DFT results

Formula	System	Theory	Remark	Result
5-atom Fe nanocluster on the (101) face of α-cristobalite SiO2 carrying 2.4 Me3SiO groups/nm² and 2.4 OH groups/nm²	lowest form found, unreacted with the surface	rev-vdW-DF2	the same calculation in r2SCAN+rVV10 missed its lab check; may include a change of the surface itself; an atom lies within the surface; rests on an intact structure that is metastable against reacting with the surface	energy per atom relative to the bulk metal 2.37 eV; cohesive energy per atom of the adsorbed cluster, including its bonding to the surface, vs. free atoms (positive = bound) 2.66 eV; fragmentation energy into adsorbed clusters of 3 and 2 atoms 3.62 eV
cluster of 5 Mg atoms on the 2×1-reconstructed Si(100) surface with one H adsorbed on each dimer atom	lowest form found, unreacted with the surface	r2SCAN+rVV10	this method missed its lab check; a larger cell may hold a lower, longer shape; rests on an intact structure that is metastable against reacting with the surface	energy per atom relative to the bulk metal 1.20 eV; cohesive energy per atom of the adsorbed cluster, including its bonding to the surface, vs. free atoms (positive = bound) 0.62 eV; fragmentation energy into adsorbed clusters of 3 and 2 atoms 0.59 eV
a 5-atom Mg cluster on bare β-Si3N4(0001)	lowest form found, unreacted with the surface	rev-vdW-DF2	the same calculation in r2SCAN+rVV10 missed its lab check; an atom lies within the surface; a cluster changed between flat and heaped in this method; the surface is metastable, as it has a lower form; the flat form isn't level	energy per atom relative to the bulk metal -1.45 eV; cohesive energy per atom of the adsorbed cluster, including its bonding to the surface, vs. free atoms (positive = bound) 2.83 eV; fragmentation energy into adsorbed clusters of 3 and 2 atoms -0.55 eV
3-atom Au cluster on TiN(111) terminated by a complete F layer at the positions of the next N layer	lowest form found, unreacted with the surface	RPBE	the same calculation in r2SCAN+rVV10 missed its lab check; rests on an intact structure that is metastable against reacting with the surface; an idealized termination	energy per atom relative to the bulk metal 1.34 eV; cohesive energy per atom of the adsorbed cluster, including its bonding to the surface, vs. free atoms (positive = bound) 1.12 eV
Au3 cluster adsorbed on clean InP(110)	lowest form found, unreacted with the surface	DFT-PBEsol	the same calculation in r2SCAN+rVV10 missed its lab check	energy per atom relative to the bulk metal 0.54 eV; cohesive energy per atom of the adsorbed cluster, including its bonding to the surface, vs. free atoms (positive = bound) 3.19 eV
a 5-atom Re cluster on a free monolayer of MoS2, with one top S in 16 missing	lowest form found, unreacted with the surface	r2SCAN+rVV10	this method missed its lab check; rests on an intact structure that is metastable against reacting with the surface	energy per atom relative to the bulk metal 2.82 eV; cohesive energy per atom of the adsorbed cluster, including its bonding to the surface, vs. free atoms (positive = bound) 5.14 eV
Al_6/C54-TiSi2(001) (bare)	lowest form found, unreacted with the surface	r2SCAN+rVV10	this method missed its lab check; a larger cell may hold a lower, longer shape; the thin slab distorts; the surface is metastable, as it has a lower form	energy per atom relative to the bulk metal -0.06 eV; cohesive energy per atom of the adsorbed cluster, including its bonding to the surface, vs. free atoms (positive = bound) 3.80 eV; fragmentation energy into adsorbed clusters of 4 and 2 atoms 0.31 eV; fragmentation energy into adsorbed clusters of 3 and 3 atoms 0.20 eV
Re4 cluster adsorbed on clean GaN(10-10)	lowest form found, unreacted with the surface	DFT-PBEsol	the same calculation in r2SCAN+rVV10 missed its lab check	energy per atom relative to the bulk metal 3.02 eV; cohesive energy per atom of the adsorbed cluster, including its bonding to the surface, vs. free atoms (positive = bound) 5.77 eV